1. C14H34CuN4O18S2 (No. 2): r²SCAN+rVV10 valence-band separation Ev1 − Ev2 within the VBM spin channel 0.59 eV, E_VBM − E_VBM(opposite spin) 0.59 eV
2. Mn4 Ta1 W1 (No. 164): DFT-r2SCAN Bader volume averaged over Ta sites 15.7 Å³, Bader volume averaged over W sites 17.9 Å³, Bader volume averaged over Mn sites 12.3 Å³